{"formula": "Li5HF4", "sg": "C2/m", "xc": "r2SCAN", "mean distance between the lithium site and the 6 closest atoms [Å]": 1.992}
{"formula": "BiLi2LaS4", "sg": "P2/m", "xc": "r2SCAN", "mean distance between the lithium site and the 6 closest atoms [Å]": 2.777}